First-principles data

With ωB97M-V//ωB97X-D3(BJ), we obtain for gaseous Pt(CO)2(NH3) (name: amminedicarbonylplatinum) a Pt 5d share of the orbital emptied by vertical ionization of 53 %, a C 2p share of the orbital emptied by vertical ionization of 11 %, a O 2p share of the orbital emptied by vertical ionization of 9 %, a N 2p share of the orbital emptied by vertical ionization of 9 %, a Pt 6s share of the orbital emptied by vertical ionization of 8 % and a C 2s share of the orbital emptied by vertical ionization of 6 %.
With ωB97M-V//ωB97X-D3(BJ), we obtain for gaseous PtCp(OH) (name: (cyclopentadienyl)(hydroxo)platinum) a Pt 5d share of the orbital emptied by vertical ionization of 44 %, a C 2p share of the orbital emptied by vertical ionization of 30 %, a Pt 6s share of the orbital emptied by vertical ionization of 18 %, a O 2p share of the orbital emptied by vertical ionization of 6 % and a root-mean-square radius of the orbital emptied by vertical ionization of 1.9 Å.
Calculations on gaseous PtCl(CO)2 (name: dicarbonylchloroplatinum) with ωB97M-V//ωB97X-D3(BJ) yield a Pt 5d share of the orbital emptied by vertical ionization of 40 %, a Cl 3p share of the orbital emptied by vertical ionization of 18 %, a C 2s share of the orbital emptied by vertical ionization of 18 %, a C 2p share of the orbital emptied by vertical ionization of 9 %, a Pt 6s share of the orbital emptied by vertical ionization of 5 % and a share of the orbital emptied by vertical ionization that lies outside the free atoms' occupied shells of 6 %.
Calculations on gaseous Pt(PF3)3 (name: tris(trifluorophosphine)platinum) with ωB97M-V//ωB97X-D3(BJ) yield a Pt 5d share of the orbital emptied by vertical ionization of 42 %, a P 3p share of the orbital emptied by vertical ionization of 21 %, a P 3s share of the orbital emptied by vertical ionization of 18 %, a F 2p share of the orbital emptied by vertical ionization of 12 %, a share of the orbital emptied by vertical ionization that lies outside the free atoms' occupied shells of 6 % and a root-mean-square radius of the orbital emptied by vertical ionization of 1.9 Å.